Simulation summary

* Na2Pt4SeS5 [Cm]: HSE average distance from the Na site to its 6 nearest neighbors 3.113 Å
* ordered Rb₀.₅Na₀.₅Cu₂Cl₂I [No. 6]: HSE average distance from the Na site to its 6 nearest neighbors 3.127 Å
* RbNa₂Tl₃I₆ [No. 12]: HSE average distance from the Na site to its 6 nearest neighbors 3.341 Å
* YNaSn2S4 [P2/m]: r²SCAN average distance from the Na site to its 6 nearest neighbors 2.866 Å